Simulation summary

According to DFT (LDA), LaH2Cl (space group No. 166) has a conduction-band effective mass of 2.69 m_0.
At the r2SCAN+D3(BJ)-ATM level, AgSbS (space group Pnma) (remark: doubtful) shows a conduction-band effective mass of 0.38 m_0.
According to DFT (LDA), InAl2P2As (space group No. 8) (remark: doubtful) has a conduction-band effective mass of 0.33 m_0.
At the optB88-vdW level, BaSr3Pd4Te4 (space group C2) (remark: doubtful: the gap is so narrow that the bands may be inverted) shows a conduction-band effective mass of 0.48 m_0.
According to DFT (PBEsol), zinc pyroarsenate (Zn2As2O7) (space group No. 2) has a conduction-band effective mass of 0.29 m_0.
According to DFT (r2SCAN), CsRb2Ag3P2 (space group No. 166) has a conduction-band effective mass of 0.35 m_0.
At the DFT (r2SCAN) level, ordered CsRb0.5KLi0.5Bi (space group No. 160) shows a conduction-band effective mass of 0.15 m_0.
At the WC level, Ag2GeS2Te (space group No. 36) shows a conduction-band effective mass of 0.09 m_0.
According to HISS, an atomically thin sheet of HfPt3S8 (space group No. 12) (1 layer) has a conduction-band effective mass of 0.33 m_0.
At the DFT (PBEsol) level, SrCuO6I (space group No. 149) shows a conduction-band effective mass of 2.01 m_0.
At the DFT (r2SCAN) level, ordered In0.2Al0.2Ga0.6P0.6As0.4 (space group No. 8) shows a conduction-band effective mass of 0.11 m_0.
At the r2SCAN+SOC level, ordered Cd0.4Zn0.6S0.4Se0.6 (space group No. 44) shows a conduction-band effective mass of 0.13 m_0.
At the r2SCAN+D3(BJ) level, ordered Cd0.4Zn0.6Se0.4Te0.6 (space group No. 8) shows a conduction-band effective mass of 0.10 m_0.
At the TM level, RbVCl6 (space group C2/m) shows a conduction-band effective mass of 2.20 m_0.
At the DFT (LDA) level, an atomically thin sheet of Ca2CdI6 (space group No. 162) (1 layer) shows a conduction-band effective mass of 0.81 m_0.
According to rev-vdW-DF2, an atomically thin sheet of ordered ReS0.5SeTe0.5 (space group No. 2) (2 layers) has a conduction-band effective mass of 1.71 m_0.
At the MS2 level, ordered In0.25Ga0.75P0.5Sb0.5 (space group No. 5) shows a conduction-band effective mass of 0.07 m_0.
According to DFT (r2SCAN), CsK3Ta3BiO12 (space group No. 166) has a conduction-band effective mass of 0.27 m_0.
At the DFT (LDA) level, KAl2NbO6 (space group C2/c) shows a conduction-band effective mass of 0.67 m_0.
At the DFT (r2SCAN) level, AgCuAl2Te4 (space group No. 121) shows a conduction-band effective mass of 0.14 m_0.
According to hybrid DFT (HSE06), Sr2GeO4 (space group I4/mmm) has a conduction-band effective mass of 0.39 m_0.
At the DFT (r2SCAN) level, MgCu2SiTe4 (space group No. 31) shows a conduction-band effective mass of 0.39 m_0.
At the DFT (LDA) level, YHSe2 (space group P21/m) shows a conduction-band effective mass of 1.40 m_0.
At the SG4 level, YAuO2 (space group No. 166) shows a conduction-band effective mass of 0.40 m_0.